Computed values

Sn2Te (space group Cmcm) by DFT (r2SCAN) → D(E) averaged from about 0.2 eV below to about 0.2 eV above E_F 0.411 states/eV per atom
Ni3 Te4 (space group R-3m) by DFT (r2SCAN) → D(E) averaged from about 0.2 eV below to about 0.2 eV above E_F 0.674 states/eV per atom
Pt1 Re3 (space group Pm-3m), in the unit cell of Mn3Pt by DFT (r2SCAN) → D(E) averaged from about 0.2 eV below to about 0.2 eV above E_F 0.834 states/eV per atom, average band velocity magnitude at E_F 4.880 10⁵ m/s
Mn2SbBi (space group R-3m) by DFT (LDA) → D(E) averaged from about 0.2 eV below to about 0.2 eV above E_F 0.602 states/eV per atom, average band velocity magnitude at E_F 5.257 10⁵ m/s, spin polarisation of the electronic states near the Fermi level -9.26 %, largest single-site spin moment (m_max) 3.787 Bohr magnetons
Ba1 Ir1 La2 (space group R-3m), under biaxial strain of +1% in the (0001) plane by TM → D(E) averaged from about 0.2 eV below to about 0.2 eV above E_F 0.944 states/eV per atom, total energy per atom referenced to zero strain 1.353 meV/atom, ⟨σ_∥⟩ (tension positive) 0.588 GPa
Co1 Hf1 Si2 Ti1 (space group I-4m2) by DFT-PBEsol → D(E) averaged from about 0.2 eV below to about 0.2 eV above E_F 0.977 states/eV per atom, spin polarisation of the electronic states near the Fermi level 31.70 %, largest single-site spin moment (m_max) 0.576 Bohr magnetons, E_MCA (positive: easy axis, negative: easy plane) 0.014 meV/atom, K_u 0.147 MJ/m³, orbital magnetic moment μ_L of the most magnetic species 0.025 Bohr magnetons
In2Se (space group C2/m), at 4 GPa by DFT (r2SCAN) → D(E) averaged from about 0.2 eV below to about 0.2 eV above E_F 0.169 states/eV per atom, enthalpy with the Pnnm phase taken as zero -77.22 meV/atom
As3 B4 In1 N2 (space group R3m) by optB88-vdW → D(E) averaged from about 0.2 eV below to about 0.2 eV above E_F 0.128 states/eV per atom